First-principles data

C-type Y2O3, Bi-on-Y substitution, charge -3, spin 1/2, on the Y site with 6 O at a mean 2.28 Å, about C1 symmetry by HSE06 (remark: this charge is never the stable one) → total spin population on the Bi atoms 0.49 electrons, total spin population on the O atoms 0.38 electrons, total spin population on the Y atoms 0.13 electrons